First-principles data

## F₂HIn (No. 123), using the ScHF₂ cell parameters
HSEsol results
calculated minimum direct energy gap: 3.887 eV

## Sb₂SeTe₂, 2D form, uniaxial strain ε_xx = +3%, x ∥ shortest lattice vector
HSE06@PBE results
calculated minimum direct energy gap: 1.150 eV